When hexagonal Y$_{2}$ScH$_{3}$Te$_{3}$ (P$\bar{6}$2m, No. 189) is calculated with an optimally tuned hybrid (PBE-based), the tuned share of exact exchange at short range is 29.4 % and the spread of the Wannier function that it's tuned on is 3.39 Å².

When cubic ordered Mg$_{0.25}$Zn$_{0.75}$Se (P$\bar{4}$3m, No. 215) is calculated with an optimally tuned hybrid (PBE-based), the tuned share of exact exchange at short range is 35.8 % and the spread of the Wannier function that it's tuned on is 2.70 Å².

When chalcopyrite CuBS$_{2}$ is calculated with an optimally tuned hybrid (PBE-based), the tuned share of exact exchange at short range is 24.9 % and the spread of the Wannier function that it's tuned on is 3.80 Å².

When enargite-type Cu$_{3}$PS$_{4}$ is calculated with an optimally tuned hybrid (PBE-based), the tuned share of exact exchange at short range is 24.6 % and the spread of the Wannier function that it's tuned on is 3.12 Å².

We ran an optimally tuned hybrid (PBE-based) on trigonal KLu$_{2}$AuO$_{4}$ (P$\bar{3}$m1, No. 164) and found that its tuned share of exact exchange at short range is 31.9 % and its spread of the Wannier function that it's tuned on is 2.43 Å².

When rhombohedral SrMg$_{2}$Br$_{6}$ (R$\bar{3}$, No. 148) is calculated with an optimally tuned hybrid (PBE-based), the tuned share of exact exchange at short range is 47.8 % and the spread of the Wannier function that it's tuned on is 1.79 Å².

We ran an optimally tuned hybrid (PBE-based) on hexagonal LiBeSb (P6$_{3}$mc, No. 186) and found that its tuned share of exact exchange at short range is 24.6 % and its spread of the Wannier function that it's tuned on is 4.04 Å².

When rhombohedral KScSe$_{2}$ (R$\bar{3}$m, No. 166) is calculated with an optimally tuned hybrid (PBE-based), the tuned share of exact exchange at short range is 34.5 % and the spread of the Wannier function that it's tuned on is 2.47 Å².

We ran an optimally tuned hybrid (PBE-based) on orthorhombic LaScTeSe$_{2}$ (Pnma, No. 62) and found that its tuned share of exact exchange at short range is 32.0 % and its spread of the Wannier function that it's tuned on is 3.47 Å².

We ran an optimally tuned hybrid (PBE-based) on orthorhombic Ba$_{5}$(BO$_{3}$)$_{3}$Br (C222$_{1}$, No. 20) and found that its tuned share of exact exchange at short range is 31.2 % and its spread of the Wannier function that it's tuned on is 2.62 Å².

We ran an optimally tuned hybrid (PBE-based) on triclinic Pb$_{3}$GeO$_{5}$ (P1, No. 1) and found that its tuned share of exact exchange at short range is 22.7 % and its spread of the Wannier function that it's tuned on is 1.06 Å².

When tetragonal RhTaO$_{4}$ (I4$_{1}$md, No. 109) is calculated with an optimally tuned hybrid (PBE-based), the tuned share of exact exchange at short range is 14.7 % and the spread of the Wannier function that it's tuned on is 1.11 Å².

We ran an optimally tuned hybrid (PBE-based) on Li2SrCa2O4 (R-3m) and found that its tuned share of exact exchange at short range is 28.2 % and its spread of the Wannier function that it's tuned on is 1.25 Å².

When cubic Ca$_{3}$AsCl$_{3}$ (Pm$\bar{3}$m, No. 221) is calculated with an optimally tuned hybrid (PBE-based), the tuned share of exact exchange at short range is 35.6 % and the spread of the Wannier function that it's tuned on is 4.05 Å².

When tetragonal ordered Cs$_{0.4}$Rb$_{0.4}$K$_{0.2}$F (P4$_{2}$/m, No. 84) is calculated with an optimally tuned hybrid (PBE-based), the tuned share of exact exchange at short range is 42.8 % and the spread of the Wannier function that it's tuned on is 1.29 Å².

We ran an optimally tuned hybrid (PBE-based) on NaCaSb (F-43m) and found that its tuned share of exact exchange at short range is 42.8 % and its spread of the Wannier function that it's tuned on is 3.58 Å².

We ran an optimally tuned hybrid (PBE-based) on hexagonal Cs$_{6}$AuSbTe (P$\bar{6}$, No. 174) and found that its tuned share of exact exchange at short range is 21.9 % and its spread of the Wannier function that it's tuned on is 6.19 Å².

When orthorhombic RbSb (P2$_{1}$2$_{1}$2$_{1}$, No. 19) is calculated with an optimally tuned hybrid (PBE-based), the tuned share of exact exchange at short range is 27.5 % and the spread of the Wannier function that it's tuned on is 7.86 Å².

We ran an optimally tuned hybrid (PBE-based) on TlTaKrCl6 (F-43m) and found that its tuned share of exact exchange at short range is 38.3 % and its spread of the Wannier function that it's tuned on is 1.47 Å².